Relaxed structures from a DFT study of these cases:
- Nb in place of one Pt atom 1.0 Å below the Si-terminated PtSi(011) surface; axes b < a < c
- Nb in place of one Pt atom 4.0 Å below the Si-terminated PtSi(011) surface; axes b < a < c

They can include metastable forms, forms that only their symmetry keeps from distorting, and reference structures, such as a clean host or a free molecule. Many lattices were held, and may come from another functional. Learned potentials proposed many of the starting structures, and made any amorphous part.

A slab (1 Nb, 31 Pt and 32 Si atoms), relaxed in rev-vdW-DF2 with the first 20 atoms held:
64
Lattice="8.9815 0 0 -1.863 8.7861 0 0 0 24.9" pbc="T T F"
Si 0.197 2.176 5.5
Si 5.962 3.749 5.5
Si 3.756 6.569 5.5
Si 0.54 8.143 5.5
Pt 2.426 1.629 6.359
Pt 6.959 1.682 6.359
Pt 5.985 6.022 6.359
Pt 1.537 6.075 6.359
Pt -0.69 4.241 6.709
Pt 3.758 4.189 6.709
Pt -1.664 8.582 6.709
Pt 2.869 8.634 6.709
Si 4.755 2.121 7.567
Si 1.539 3.695 7.567
Si -0.667 6.514 7.567
Si 5.098 8.088 7.567
Si 1.659 0.991 8.597
Si 7.425 2.565 8.597
Si 5.218 5.384 8.597
Si 2.002 6.958 8.597
Pt 3.86 0.461 9.512
Pt 8.392 0.517 9.504
Pt 2.982 4.912 9.529
Pt 7.414 4.867 9.518
Pt 5.198 3.038 9.805
Pt 0.725 3.072 9.777
Pt -0.238 7.433 9.792
Pt 4.287 7.469 9.81
Si 2.972 2.56 10.633
Si 0.752 5.35 10.622
Si 6.169 0.955 10.654
Si 6.528 6.962 10.661
Si -0.166 1.394 11.738
Si 6.602 4.255 11.732
Si 1.194 8.626 11.731
Si 3.439 5.834 11.755
Pt -0.154 3.699 12.537
Pt 4.418 3.768 12.637
Pt -1.021 8.142 12.616
Pt 3.416 8.127 12.635
Pt 2.138 1.917 12.791
Pt 6.638 1.855 12.85
Pt 1.206 6.272 12.8
Pt 5.727 6.36 12.863
Si 4.358 1.426 13.708
Si 2.109 4.168 13.695
Si -1.014 5.811 13.724
Si 5.716 8.608 13.934
Si 7.934 3.137 14.814
Si 4.751 4.752 14.924
Si 2.525 7.498 14.912
Si 1.081 0.204 14.979
Pt 5.639 2.589 15.506
Pt 1.204 2.59 15.56
Pt 0.297 6.873 15.595
Pt 4.768 7.079 15.691
Pt 3.371 0.787 15.796
Pt 2.519 5.152 15.816
Pt 7.008 5.192 15.823
Nb 7.94 0.9 16.247
Si 5.549 0.304 16.739
Si 3.462 3.063 16.711
Si 0.264 4.606 16.755
Si 7.09 7.46 16.76

A slab (1 Nb, 31 Pt and 32 Si atoms), relaxed in rev-vdW-DF2 with the first 20 atoms held:
64
Lattice="8.9815 0 0 -1.863 8.7861 0 0 0 24.9" pbc="T T F"
Si 0.197 2.176 5.5
Si 5.962 3.749 5.5
Si 3.756 6.569 5.5
Si 0.54 8.143 5.5
Pt 2.426 1.629 6.359
Pt 6.959 1.682 6.359
Pt 5.985 6.022 6.359
Pt 1.537 6.075 6.359
Pt -0.69 4.241 6.709
Pt 3.758 4.189 6.709
Pt -1.664 8.582 6.709
Pt 2.869 8.634 6.709
Si 4.755 2.121 7.567
Si 1.539 3.695 7.567
Si -0.667 6.514 7.567
Si 5.098 8.088 7.567
Si 1.659 0.991 8.597
Si 7.425 2.565 8.597
Si 5.218 5.384 8.597
Si 2.002 6.958 8.597
Pt 3.858 0.442 9.512
Pt 8.364 0.513 9.468
Pt 2.957 4.918 9.461
Pt 7.44 4.851 9.473
Pt 0.74 3.05 9.796
Pt 5.198 3.064 9.79
Pt -0.263 7.425 9.793
Pt 4.336 7.431 9.91
Si 6.154 0.969 10.626
Si 0.744 5.342 10.614
Si 2.985 2.565 10.651
Si 6.562 6.912 10.754
Si -0.206 1.476 11.69
Si 3.344 5.862 11.678
Si 1.12 8.657 11.719
Si 6.578 4.395 11.754
Pt -0.115 3.74 12.546
Pt 4.272 3.781 12.613
Pt -1.125 8.227 12.629
Pt 3.324 8.21 12.612
Pt 2.118 1.912 12.84
Pt 6.587 2.025 12.778
Pt 1.167 6.313 12.784
Nb 5.517 6.339 13.054
Si -1.04 5.869 13.628
Si 4.388 1.505 13.725
Si 2.051 4.198 13.73
Si 5.613 8.731 13.709
Si 1.154 0.377 14.921
Si 7.907 3.155 14.865
Si 2.541 7.571 14.904
Si 4.699 4.71 14.971
Pt 1.207 2.711 15.616
Pt 0.251 7.025 15.583
Pt 5.653 2.601 15.671
Pt 6.964 5.284 15.704
Pt 3.401 0.885 15.802
Pt 7.882 0.863 15.841
Pt 2.456 5.257 15.824
Pt 4.743 7.078 15.816
Si 0.185 4.75 16.728
Si 7.037 7.543 16.712
Si 5.616 0.345 16.797
Si 3.439 3.172 16.782
